Task: estimate the DFT-r2SCAN result for Au$_{2}$Pt$_{2}$Ca$_{5}$ (Cmce).
Answer: absorption cross section per unit volume of a small sphere in water from 400 to 700 nm 32 μm²/μm³ and absorption cross section per unit volume of a small sphere in water from 700 to 1350 nm 7.2 μm²/μm³